Simulation summary

AlIn3O6 in R3, rhombohedral; SevenNet-0 (machine-learned potential); compression modulus 160 GPa
zinc-blende TiC in F-43m; MS2; calculated smallest direct gap 0.613 eV
Ru2NbTi in P4/mmm, tetragonal; PET-MAD-S 1.6 (machine-learned potential) (remark: without LO-TO splitting); maximum zone-center phonon frequency (no LO-TO splitting) 276 cm-1
D022-Ga3Ti, +0.8% biaxial strain in the (100) plane; GGA-PBEsol; cell length c 8.741 Å; D_calc 6.953 g cm⁻³; ⟨dNN⟩ 2.650 Å; shortest center-to-vertex distance in the Ga coordination polyhedron 2.650 Å; longest Ga–X distance (X = first-shell neighbor) 2.888 Å; vs lab value: unstrained Ga3Ti (D022, I4/mmm): a = 3.789, c = 8.734 Å
rock salt ZnO, +2% biaxial strain in the (111) plane, other dimensions held; PW91; calculated VBM–CBM gap 0.57 eV; vs lab value: unstrained ZnO (P63mc): band gap = 3.4 eV (298 K)
TaS2, 2D form, +2% biaxial strain in its plane; GGA-PBE; D(E) averaged from about 0.2 eV below to about 0.2 eV above EF 0.573 states/eV per atom; elastic strain energy 8.362 meV/atom; mean in-plane stress (σxx + σyy)/2 (negative in compression) 2.102 N/m
chalcopyrite CuGaSe2 in I-42d, +1% uniaxial strain along [001], other dimensions held; GGA-PBEsol; ⟨dNN⟩ 2.402 Å; shortest center-to-vertex distance in the Ga coordination polyhedron 2.442 Å; longest Ga–X distance (X = first-shell neighbor) 2.442 Å
Nb3Sr2BaO9 in P4/mmm, tetragonal; SevenNet-0 (machine-learned potential); minimum optical phonon frequency ω_min at the Γ point (imaginary modes negative) 56.85 cm-1
γ-P3N5 in Imm2, orthorhombic, -3.6% biaxial strain in the (001) plane, other dimensions held; DFT-LDA; minimum optical phonon frequency ω_min at the Γ point (imaginary modes negative) 280.2 cm-1; ⟨ε∞⟩ 5.360; isotropically averaged refractive index n(λ → ∞) 2.315
SnInAg2 in P-6m2, hexagonal, -0.75% uniaxial strain along [0001]; GGA-PBE (remark: doubtful); Fermi velocity averaged over the Fermi surface 9.347 10⁵ m/s
Cu3CdO4 in Pm, monoclinic; PET-OMat-S (machine-learned potential); compression modulus 96 GPa
TaSiC2 in P3m1, trigonal, -4.5% uniaxial strain along [11-20]; DFT-LDA; mean transverse strain ε_trans 0.995 %
AlNiRu2 in Fm-3m, cubic, at 4 GPa; GGA-PBEsol; a-axis lattice constant 5.831 Å; D_calc 9.642 g cm⁻³; ⟨dNN⟩ 2.525 Å; shortest center-to-vertex distance in the Ni coordination polyhedron 2.525 Å; longest Ni–X distance (X = first-shell neighbor) 2.525 Å; ΔV/V -1.553 %
NbTaP2 in Imm2, orthorhombic, +1.5% uniaxial strain along [010]; r2SCAN meta-GGA; volume 15.9 Å^3/atom
Al3GaO6 in Cm, monoclinic; r2SCAN+D4 (remark: doubtful: it includes the strain energy of another functional's geometry); ΔHf -3.07 eV/atom
ScH2Cl in P6/mmm; GGA-PBE; minimum optical phonon frequency ω_min at the Γ point (imaginary modes negative) 70.21 cm-1
Mg3Cd5Te8 in Amm2, Amm2 order with 54% unlike pairs; GGA-PBE; me* 0.11 m0
vacancy-ordered double perovskite SnRb2Br6 in Fm-3m, cubic; GGA-PBEsol; ΔHf -1.36 eV/atom
Pt4S3Se5 in P3m1, trigonal, P3m1 order with 12% unlike pairs; DFT-LDA; D(E) averaged from about 0.4 eV below to about 0.4 eV above EF 0.196 states/eV per atom
rhombohedral perovskite NbKO3, +2% uniaxial strain along [0001]; GGA-PBE; a-axis lattice constant 5.718 Å; cell length c 7.201 Å; D_calc 4.398 g cm⁻³; ⟨dNN⟩ 2.070 Å; shortest center-to-vertex distance in the Nb coordination polyhedron 1.887 Å; longest Nb–X distance (X = first-shell neighbor) 1.887 Å; vs lab value: unstrained NbKO3 (Amm2): density = 4630 kg/m³ (single crystal)
Ni2Sb2S3Se3 in R3, rhombohedral; optB88-vdW; ΔHf -0.23 eV/atom
cubic perovskite PbCsI3; GGA-PBE; VRH shear modulus G 6.60 GPa; aggregate Young's modulus Y (VRH) 17.25 GPa; C11 35.12 GPa; C12 4.72 GPa; C44 3.48 GPa
clausthalite (PbSe), +1% biaxial strain in the (001) plane; r2SCAN meta-GGA; D_calc 7.949 g cm⁻³; ⟨dNN⟩ 3.079 Å; shortest center-to-vertex distance in the Pb coordination polyhedron 3.079 Å; longest Pb–X distance (X = first-shell neighbor) 3.116 Å; strain perpendicular to the (001) plane -0.204 %; vs lab value: unstrained PbSe (clausthalite, Fm-3m): density = 8.1 g/cm³ (288 K)
Y2ScAlO6 in P-6m2, at 6 GPa; MS2; volume 12.2 Å^3/atom
Sc3GaO6 in Cm, monoclinic; MACE-MPA-0 (machine-learned potential); ΔHf -3.19 eV/atom
cubic CsPbBr3 in Pm-3m, -1.2% uniaxial strain along [110]; GGA-PBE; me* 0.23 m0
alpha-PbF2, +1% biaxial strain in the (010) plane, other dimensions held; GGA-PBEsol; calculated smallest direct gap 4.471 eV; vs lab value: unstrained PbF2 (CaF2 type, Fm-3m): band gap = 5.0 eV (approximate)
W6C5 in C2/m, monoclinic; PET-OMat-S (machine-learned potential); compression modulus 349 GPa
MgPbSSe in Pm, monoclinic, at 2 GPa; rev-vdW-DF2; longest Mg–X distance (X = first-shell neighbor) 3.147 Å; ΔV/V -4.316 %
HfPd2 in I4/mmm, +0.8% biaxial strain in the (001) plane; GGA-PBE; minimum optical phonon frequency ω_min at the Γ point (imaginary modes negative) 125.6 cm-1
MgPb2S2Se in P3m1, trigonal; PET-MAD-S 1.6 (machine-learned potential); volume 24.6 Å^3/atom
NaCl-type ZrS; GGA-PBEsol; D(E) averaged from about 0.2 eV below to about 0.2 eV above EF 0.623 states/eV per atom; Fermi velocity averaged over the Fermi surface 8.241 10⁵ m/s